First-principles data

Compound  Symmetry  System  Method  Remark  Result
β-Si3N4  No. 176  As_Si, total magnetic moment 0 μB for q = -1 and 1 μB for q = -2  DD-r2SCAN  it has rearranged away from the named sites; one charge is never the lowest (negative U)  (−2/−1) double acceptor level above the valence band 5.54 eV; (−2/−1) double acceptor level below the conduction band 1.42 eV
O grain-boundary diffusion in fcc Cu along the Σ5 (310)[001] symmetric tilt boundary  -  -  PBEsol  the same calculation in r2SCAN missed its lab check  substitutional oxygen energy relative to the most stable oxygen state there 0.18 eV; relative energy of interstitial O, referenced to the most stable O state there 0.00 eV
amorphous SiO2 with 4.1 OH per nm²  -  reaction O-[C5H13O2Si]* + MoF6 → O-MoF5* + [C5H13O2Si]F at a full inhibitor layer of trimethoxy(propyl)silane (bound by Si(nPr)(OMe)3 + H* → SiC5H13O2* + CH4O; 2.8 per nm²), less one molecule per cell,, 1.45 nm² cell, gas at 10 Pa  transition-state theory on r2SCAN+rVV10  not checked against measurements; from a constrained structure, not a true saddle; one patch of a glass that a learned potential made; the separated products may be too high; the slab has a lower form; with estimated vibrations  log10 of the net rate per site in s⁻¹ at 250 °C, ignoring competing reactions -11.6; log10 of the net rate per site in s⁻¹ at 400 °C, ignoring competing reactions -9.1; log10 of the net rate per site in s⁻¹ at 550 °C, ignoring competing reactions -7.5
Ru (0001), bare  -  TiCl4 adsorbed on a full inhibitor layer of acetylacetone (enol) (bound by Hacac → C5H7O2* + ½ H2; 2.5 per nm²), A = 1.57 nm², P = 10 Pa  transition-state theory on rev-vdW-DF2//r2SCAN+rVV10  not checked against measurements; with estimated vibrations  log10(equilibrium coverage) of the molecularly adsorbed species at 250 °C, as a fraction of sites and with reactions neglected -6.7
α-Al2O3 (surface orientation (0001), no adsorbates)  -  ordered monolayer of the carboxylic acid C7H6O2 (R-COOH → RCOO* + H*, R = phenyl, H* on a surface anion), molecular coverage 3.41 nm⁻², 2 per periodic cell  optB88-vdW on rev-vdW-DF2 geometries  this kind of calculation missed its lab check; such changes were mostly too negative  WF shift vs. uncoated substrate (flat-band vacuum-level step) -1.27 eV
H atom transfer from adsorbed CH2CH to the Si-terminated CoSi2(111) surface, leaving CH2C*  -  -  harmonic transition-state theory on r2SCAN+rVV10//rev-vdW-DF2  the same calculation in rev-vdW-DF2 missed its lab check on barriers  log10 of the forward rate coefficient in s⁻¹ at 200 °C 1.4; log10 of the forward rate coefficient in s⁻¹ at 300 °C 3.6; log10 of the forward rate coefficient in s⁻¹ at 400 °C 5.2; log10 of the reverse rate constant in s⁻¹ at 300 °C, per site at unit coverages 8.5
Si nitride Si-N bond cleavage by F⁻ (Si(OH)3-NH2 cluster, water as solvent)  -  with 4 extra explicit water molecules and 1 M etchant, via an associative route  r2SCAN-D4/SMD//B3LYP-D4  this method missed its lab check  Gibbs energy change ΔG for forming the prereaction complex from the separated reactants at 25 °C -0.6 kJ mol⁻¹; Gibbs energy of activation Δ‡G for TS1 measured from the isolated reactants (formation of the Si-F bond, 25 °C) 35.9 kJ mol⁻¹; G_rel of the 1st intermediate (adduct, T = 25 °C, referenced to separated reactants) 20.1 kJ mol⁻¹; Gibbs energy ΔG of transition state 2 (transfer of hydrogen) relative to the infinitely separated reactants at 25 °C 24.8 kJ mol⁻¹; Gibbs free energy of the second intermediate (adduct) relative to the separated reactants at 25 °C 5.4 kJ mol⁻¹; ΔG‡ for H transfer via TS3 measured from the separated reactants at 25 °C 3.8 kJ mol⁻¹
van der Waals stack of 4 MoS2 monolayers arranged as AbA/BcB/AbA/BcB  -  planes listed from the bottom, A/B/C for anions, doped via symmetric top and back gates, Fermi-Dirac smearing of 300 K, coordinates frozen, lower vacuum potential subtracted from upper, both extrapolated to halfway between the outermost atoms  rev-vdW-DF2  the same calculation in r2SCAN+rVV10 missed its lab check  electrostatic potential jump at a sheet electron density of 3×10¹³ cm⁻² -32.4 mV
Al3Zr  No. 139  (101) face, outer planes as cut: Zr/Al/Al/Al at depths of 0.0/0.5/1.0/1.5 Å, axes: 4.0 × 4.0 × 17.3 Å  optB88-vdW//rev-vdW-DF2  not checked against measurements  surface energy σ (at mid-range chemical potentials) 2.06 J/m2
nitrogen substituting for oxygen in amorphous InGaZnO4 generated with a cooling rate of 3 K/ps  -  O site originally coordinated by Ga (1.85 Å) and three Zn (2.03, 2.07 and 2.09 Å)  DD-PBE0  a learned potential made the glass; not checked against measurements, and a related check on crystals missed; a single hole may be bound too weakly; one site in one model; includes a lasting rearrangement of the glass  correlation energy U -0.38 eV
a shorted capacitor of polar (Pca21) HfO2 (001) between IrAl(110) electrodes  -  8 cation planes thick, CsCl-type IrAl strained to fit the film, abrupt single-domain model, polarization counted from cubic fluorite, planes counted from the interface that the polarization points away from  r2SCAN+rVV10  not checked against measurements  Fermi-level density of states of cation layer 1 0.051 per eV per cation; Fermi-level density of states of cation layer 2 0.0017 per eV per cation; Fermi-level density of states of cation layer 3 0.00015 per eV per cation; Fermi-level density of states of cation layer 4 8.1e-06 per eV per cation; Fermi-level density of states of cation layer 5 2.1e-05 per eV per cation; Fermi-level density of states of cation layer 6 0.00026 per eV per cation
B diffusion along the Σ3 (112)[1-10] symmetric tilt grain boundary in bcc Mo  -  -  r2SCAN  this method missed its lab check  interstitial B migration energy along [1-10] 1.80 eV; interstitial B migration energy along [11-1] 1.86 eV
clean C54-TiSi2(001)  -  Co atom (bonded to 7 C, and to Si and Ti of the surface) of intact adsorbed CoCp(CO)2, 0.64 nm⁻² coverage  RPBE ΔSCF on r2SCAN+rVV10 geometries  its lab check passed, but had no case like this; the thin slab distorts; the surface is metastable, as it has a lower form; its calibration, in a metal, may not carry over; at best metastable, as a reacted form is lower; a bond of the surface opens; less sure for a transition metal in a compound  Co 2p3/2 BE (vs. E_F, one-point calibration to experiment) 779.39 eV
H2 on chlorinated monoclinic HfO2(-111) with 2.3 singly coordinated (terminal) and 6.9 bridging Cl per nm²  -  molecular adsorbate, areal density 0.76 nm⁻²  rev-vdW-DF2//r2SCAN+rVV10  not checked against measurements  adsorption energy E_ads (negative = exothermic) -0.07 eV
amorphous ternary oxide containing indium and gallium in a mole ratio of 1 to 1  -  O atom (bonded to 1 In and 2 Ga; 3.38 Å from the defect) at interstitial H (charge +1; as a hydroxyl; nearest metals Ga at 2.5 Å, Ga at 2.6 Å, In at 2.7 Å, In at 3.0 Å and In at 3.0 Å)  r2SCAN  not checked against measurements; a learned potential made the glass; without the cell's charged background, about 0.2 eV higher per unit of positive charge; with the core hole its sign may differ  initial-state contribution to the O 1s binding energy shift from the average over O atoms in the defect-free film 0.17 eV; O 1s binding energy shift without final-state effects, relative to the same atom in the absence of the defect 0.10 eV
fcc Ir  -  iridium-vacancy-assisted migration of iridium-site platinum, path: the lowest for long-range travel  PBEsol  this method missed its lab check  pressure derivative of the migration barrier, dE_m/dP 3.4 Å^3; strain derivative of the migration barrier for biaxial strain in the (111) plane (tensile positive), minimum over orientations -155 meV/%; strain derivative of the migration barrier for biaxial strain in the (111) plane (tensile positive), maximum over orientations -86 meV/%; min. dE_m/dε over orientations (uniaxial stress ∥ [100], tensile ε > 0) -194 meV/%; upper limit over orientations of the slope of hopping barrier versus tensile strain, uniaxial loading along [100] 48 meV/%
dissociative (e,2e) ionization of gas-phase NiI(NH2) to NH2⁺ and neutral NiI  -  -  PBE0-D3(BJ)//ωB97X-D3(BJ)  not checked against measurements  minimum energy thermochemically required for the reaction at 0 K 14.00 eV
homogeneous gas reaction of OsO4 with CO yielding OsO3 and CO2 by transfer of an oxygen atom  -  -  r2SCAN-D4//ωB97X-D3(BJ)  the same calculation in ωB97M-V missed its lab check on activation energies; spin-contaminated  H(TS) − H(separated reactants) at 298 K on the singlet (S = 0) surface 120.3 kJ mol⁻¹
Hf0.5Zr0.5O2 in the polar orthorhombic Pca2_1 structure with Al replacing 12.5% and Ce replacing 6.25% of the cations, charge-balanced by vacancies on 3.12% of the O sites  -  zero pressure, one Hf13Zr13Al4Ce2O62 SQS  r2SCAN+rVV10  -  average Born effective charge of Al 3.37 e; average Born effective charge of Hf 5.15 e; average Born effective charge of Zr 5.28 e; average Born effective charge of Ce 5.37 e; average Born effective charge of O -2.58 e
reaction Rh(Cp)* + H* → Rh* + CpH* on Rh(211)  -  -  harmonic transition-state theory on RPBE//rev-vdW-DF2  only an estimate, as no saddle converged  log10 of the forward rate constant in s⁻¹ at 200 °C, per site at unit coverages 3.9; log10 of the forward rate constant in s⁻¹ at 300 °C, per site at unit coverages 5.4; log10 of the forward rate constant in s⁻¹ at 400 °C, per site at unit coverages 6.5; log10 of the reverse rate constant in s⁻¹ at 300 °C, per site at unit coverages 9.2
cubic zinc-blende GaN with 12.5% of the cations substituted by Li and 12.5% by Nb  -  zero pressure, one Ga36Li6Nb6N48 SQS  r2SCAN+rVV10  -  effective coordination number of N 3.9; average bond length l_av of N 1.955 Å
gas-phase reaction Al(CH3CH(CH2)CH3)2(iPr-amd) → Al(CH3CH(CH2)CH3)2 + iPr-amd  -  iPr-amd: N,N'-diisopropylacetamidinate  a collision-limit estimate on r2SCAN-D4//PBE0-D3(BJ) with Lindemann falloff  not checked against measurements  log k upper limit (base 10, k in s⁻¹) at 300 °C and 100 Pa N2 -22.8
amorphous In-Ga-Zn oxide (In:Ga:Zn = 3:1:2)  -  Zn atom (bonded to 4 O; 3.84 Å from the defect) at an O vacancy (charge 0; the missing O was bonded to 1 In, 1 Ga and 2 Zn; nearest metals Ga at 1.7 Å, In at 1.9 Å, Zn at 2.4 Å, Zn at 2.9 Å and Zn at 2.9 Å)  r2SCAN  such values missed their lab check; a learned potential made the glass; includes a lasting rearrangement of the glass  C_Q (e²qQ/h) of ⁶⁷Zn 22.5 MHz; quadrupole asymmetry parameter η 0.81
wurtzite ZnO  -  Er_Zn, BTE-RTA, T = 300 K, q = +1, n_def = 1e20 cm⁻³, carrier-phonon scattering not included  PBEsol (partly with r2SCAN force constants) + T-matrix and Boltzmann transport  the same calculation in r2SCAN missed its lab check on dopants that give free carriers; the defect's scattering is probably a little low  frequency below which phonons contribute 50% of κ_L 2.6 THz; cutoff phonon mean free path for 50% accumulation of κ_lat 40 nm
Re/h-BN free-standing monolayer with a pentagon-heptagon grain boundary, tilt angle 21.8°, homoelemental B-B bonds (one Re atom)  -  adsorbed from above  r2SCAN+rVV10  this method missed its lab check  vertical displacement from the sheet midplane, upward positive 2.16 Å
H atom transfer from adsorbed RuH(PF3)4 to the Al-terminated RuAl(100) surface, leaving Ru(PF3)4*  -  -  RPBE//rev-vdW-DF2  only an estimate, as no saddle converged  activation barrier relative to the adsorbed reactant 0.48 eV
reaction Co(tmeda)* → Co(CH3N(CH2)CH2CH2N(CH3)CH3)* + H* on Al/Co-terminated CoAl(110)  -  tmeda: tetramethylethylenediamine  r2SCAN+rVV10//rev-vdW-DF2  the same calculation in rev-vdW-DF2 missed its lab check; the energy of spin polarization is rev-vdW-DF2's; the program warned about an electronic state; the slab's lower magnetic state isn't used  activation barrier relative to the adsorbed reactant 0.87 eV
amorphous multicomponent oxide with In, Ga and Zn cations in a mole ratio of 4:2:3  -  O atom (bonded to 2 In, 1 Ga and 1 Zn; 3.84 Å from the defect) at interstitial H (charge -1; as H on metal; nearest metals In at 1.7 Å, In at 2.1 Å, Zn at 2.9 Å, Ga at 3.0 Å and In at 3.1 Å)  r2SCAN  such values missed their lab check; a learned potential made the glass; usually not the lowest form at this charge  electric quadrupole coupling constant C_Q of the O-17 nucleus 2.56 MHz; quadrupole asymmetry parameter η 0.61
amorphous ternary oxide containing indium and zinc in a mole ratio of 1 to 1  -  In atom (bonded to 5 O and 1 H; to 5 O without the defect; 1.94 Å from the defect) at interstitial H (charge -1; as H on metal; nearest metals Zn at 1.6 Å, In at 1.9 Å, Zn at 2.4 Å, Zn at 2.7 Å and In at 2.8 Å)  r2SCAN  not checked against measurements; a learned potential made the glass; usually not the lowest form at this charge; without the cell's charged background, about 0.2 eV higher per unit of positive charge; with the core hole its sign may differ  initial-state contribution to the In 1s binding energy shift from the average over In atoms in the defect-free film 0.12 eV; In 1s binding energy shift without final-state effects, relative to the same atom in the absence of the defect -0.22 eV
amorphous multicomponent oxide with In, Ga and Zn cations in a mole ratio of 2:1:2  -  O atom (bonded to 3 In and 1 Zn at 2.05 to 2.32 Å), quenched structure 1, no defects  HSE06 on r2SCAN geometries  such values missed their lab check; a learned potential made the glass  electric quadrupole coupling constant C_Q of the O-17 nucleus -3.10 MHz
beta-Ga2O3  -  vanadium dopant on a gallium site, at the 4i position with 6 O nearest neighbours at 2.00 Å on average  HSE06  this method missed its lab check  q_max (stable charge states) 2 e; minimum stable charge state 0.00 e
gaseous MoBr2(CO)4  -  name: dibromotetracarbonylmolybdenum  ωB97X-D3(BJ)  -  q_Hirshfeld(Mo) 0.30 e; Hirshfeld charge per Br atom -0.24 e; Hirshfeld charge on each CO ligand 0.05 e; Hirshfeld spin population on the Mo atom 1.35; Hirshfeld spin population on each Br atom 0.21; Hirshfeld spin per CO 0.05